Calculated properties

Ge<sub>3</sub>Si<sub>5</sub> (No. 38), -1.6% uniaxial strain along [010] by PBEsol → E<sub>strain</sub> 2.564 meV per atom, uniaxial tensile stress (negative in compression) -2.432 GPa
KLaRu2O6 (P4/mmm) by PBEsol → net spin moment 0.09 μB/atom
TiCd (Pm-3m) by PBE (remark: doubtful: it includes the strain energy of another functional's geometry) → E − E(P4/nmm) 147.5 meV per atom
As<sub>6</sub>Ga<sub>2</sub>In<sub>5</sub>P (No. 160) by r²SCAN (remark: doubtful: it includes the strain energy of another functional's geometry) → ΔH<sub>f</sub> -0.38 eV atom⁻¹
BMgNaO<sub>3</sub> (No. 15), -1% uniaxial strain along [100] by PBE → static ε<sub>r</sub> 8.6
eta-AuSn4 (Ccce) by PBE (remark: doubtful) → average DOS within approximately ±0.2 eV of the Fermi level 0.478 states/eV per atom
MoN<sub>2</sub>Zr (No. 187), at 2.5 GPa by PBE → average DOS within approximately ±0.2 eV of the Fermi level 0.518 states/eV per atom, average band velocity magnitude at E<sub>F</sub> 2.642 10⁵ m/s
MnPdNi6 (P4/mmm) by MACE-MPA-0 (machine-learned potential) → minimum optical phonon frequency ω<sub>min</sub> at the Γ point (imaginary modes negative) 129.2 cm⁻¹
SiSn (F-43m) by LDA+SOC (remark: doubtful: it includes the strain energy of another functional's geometry) → ΔH<sub>f</sub> 0.15 eV atom⁻¹
HfSe<sub>6</sub>Zr<sub>2</sub> (No. 71) by MACE-MPA-0 (machine-learned potential) (remark: doubtful: it relaxed to a cell whose proportions differ from the given one's by over 8%) → minimum optical phonon frequency ω<sub>min</sub> at the Γ point (imaginary modes negative) 55.53 cm⁻¹
CSn (No. 186) by PET-OMat-S (machine-learned potential) → atomic volume 16.4 Å³ per atom
BaCa2Mn2O7 (Cmcm) by PBE+U → net spin moment 0.00 μB/atom